Compound; Symmetry; System; Theory; Result
tetragonal YLaSbO2 (100) surface; I4mm; 9.8 Å thick layer; r²SCAN; density of states within about 0.2 eV of the Fermi level 0.183 states/eV per atom
In5GaSb6; P2; neutral Sb vacancy (next to 1 Ga and 3 In), 24-atom cell; LDA; calculated gap between filled and empty levels 0.000 eV
NbWMo2Se8; Cm; neutral Se-on-Mo antisite (site 2 of 2), 24-atom cell, from the pure elements; rVV10; formation energy 4.46 eV
hexagonal Zn4AuHf; P6/mmm; neutral missing Au atom, simulation box of 36 atoms; GGA-PBEsol; density of states within about 0.4 eV of the Fermi level 0.371 states/eV per atom
tetragonal CuNb2 (101) surface; I4/mcm; 3.8 Å thick layer; v2-sregTM; work function 4.26 eV
scheelite hafnium germanate; -; As-on-O substitution, site fraction 1/16; HSE06; "lattice constant c 11.12 Å; mean distance from the doped site to its nearest neighbour 2.152 Å; change in volume per atom 11.83 %"
orthorhombic TiHf2N; Immm; -; r²SCAN; "density of states within about 0.2 eV of the Fermi level 0.499 states/eV per atom; mean Fermi velocity 3.736 10⁵ m/s"
Au3Sn2Bi; P21/m; (010) surface, 8.4 Å film; r2SCAN+SOC; density of states within about 0.2 eV of the Fermi level 0.401 states/eV per atom